First-principles data

* TiNb3Ru4 [P4/mmm]: SevenNet-0 (machine-learned potential) V/N 15.8 Å^3/atom
* alpha-quartz silica, +1% biaxial strain in the (0001) plane: PBEsol cell parameter a 5.008 Å, c-axis length 5.446 Å, D_calc 2.530 g/cc, average nearest-neighbor distance 1.621 Å, distance from silicon to the closest atom in its first coordination shell 1.621 Å, maximum first-shell bond length around silicon 1.624 Å; vs measured: unstrained SiO2 (α quartz, P3121): a = 4.9, c = 5.39 Å (298 K); unstrained SiO2 (α-quartz (low quartz), P3121): density = 2.65 g/cm³
* AuCu2AsS4 [P-42m]: TPSS (remark: doubtful: it includes the strain energy of another functional's geometry) formation energy 0.03 eV per atom
* TiTaN2 [P-6m2], at 4 GPa: PET-MAD-S 1.6 (machine-learned potential) V/N 9.9 Å^3/atom
* MoSTe, two-dimensional crystal, -1% uniaxial strain along a shortest lattice vector: PBEsol (remark: doubtful) electron affinity (EA) 4.78 eV
* Sc2SeTe2, two-dimensional crystal: HSE06 calculated bandgap energy 1.45 eV
* CdSeO3 [Pnma]: HSE06@PBE calculated bandgap energy 4.59 eV
* MgSnAs2 [R3m], +3% uniaxial strain along [0001]: PBE mean transverse strain ε_trans -0.550 %